{"compound": "Fm-3m LiCl(100) on a Fd-3m Ca2Ta2O7(100) substrate, lattice match 2", "method": "r²SCAN+rVV10", "shortest nearest-neighbour distance across the interface [Å]": 1.77, "interfacial dipole [eV]": -1.85}
{"compound": "P4/mmm TiAl(101) on a P63mc GaN(11-20) substrate", "method": "r²SCAN+rVV10", "shortest nearest-neighbour distance across the interface [Å]": 1.95, "interfacial dipole [eV]": -0.164}